bare TiN(100) vs. a-SiO2, σ(OH) = 4.1 nm⁻², initial uptake of (2,4-dimethylpentadienyl)(ethylcyclopentadienyl)ruthenium with no inhibitor, precursor partial pressure 10 Pa
functional: transition-state theory on optB88-vdW//r2SCAN+rVV10 (no better than guessing on published processes)
remark: r2SCAN+rVV10 missed its lab check on sticking probabilities; first steps on ideal surfaces, not a film's selectivity; one patch of a glass that a learned potential made; the limits are for a further step that takes 1 s or no time; the slab has a lower form; this approach missed its lab check on selectivity; uptake on SiO2 is rough; uptake on TiN(100) may be too high
lower limit of log10 of the uptake rate on TiN(100) over that on SiO2 (150 °C): -5.8
lower limit of log10 of the uptake rate on TiN(100) over that on SiO2 (250 °C): -2.8
lower limit of log10 of the uptake rate on TiN(100) over that on SiO2 (350 °C): -5.3
upper limit of log10 of the uptake rate on TiN(100) over that on SiO2 (150 °C): -1.6
upper limit of log10 of the uptake rate on TiN(100) over that on SiO2 (250 °C): -1.0
upper limit of log10 of the uptake rate on TiN(100) over that on SiO2 (350 °C): -1.9